Computed values

When the surface reaction N₂H₄(ads) → 2 NH₂(ads) on Mo(110) with 2.3 preadsorbed Cp ligands per nm² (slab cell with a surface area of 1.75 nm²) is calculated with rev-vdW-DF2 (remark: this method missed its lab check on clean surfaces' barriers; any barrier to entering the layer is left out), the apparent activation energy relative to the gas-phase reactant is -1.06 eV.